Calculated properties

Q: What does ωB97M-V//r2SCAN+rVV10 give for the etch step (*N)2SiF2 + HF(g) + H2O(g) → (*N)SiF3 + *NH + H2O(g) (HF breaking the Si-N back bond, with H2O as the proton's relay; once the site has reacted with 1 HF; the site also has a dative bond to *NH2) on β-Si3N4(0001) terminated with 6.0 NH2/nm² and 6.0 NH/nm² (lateral cell area of 1.50 nm²) (remark: not checked against measurements; a better way to the gas may need less)?
A: The energy to desorb the gaseous product is 0.43 eV.

Task: estimate the HSE06-D3(BJ)//r2SCAN+rVV10 with a CCSD(T) cluster correction result for the etch step (*O)3Si(OCH3) + HF(g) + HF(g) → (*O)2SiF(OCH3) + *OH + HF(g) (HF breaking the Si-O back bond, with a second HF as the proton's relay) on low-cristobalite SiO2(101) with 4.9 OCH3 per square nanometre (periodic slab with a lateral area of 1.63 nm²) (remark: not checked against measurements; a better way to the gas may need less).
Answer: E_des of the gaseous product 0.34 eV

Task: estimate the rev-vdW-DF2//r2SCAN+rVV10 result for the etch step (*Si)(*SiH)2Si• + Br2(g) → (*Si)(*SiH)2SiBr + Br(g) (the dangling bond taking Br from Br2) on Si(110), with one H on each top Si atom (1.25 nm² cell) (remark: not checked against measurements).
Answer: E_des of the gaseous product 0.62 eV

Task: estimate the RPBE//r2SCAN+rVV10 result for the reaction O-H* + Zr(NEtMe)4 → O-Zr(NEtMe)3* + HNEtMe (first ligand exchange) on hydroxylated h-La2O3(0001) with 10.0 OH/nm² (1.20 nm² slab cell) (remark: not checked against measurements; includes a rearrangement after desorption).
Answer: desorption energy of the volatile product -1.69 eV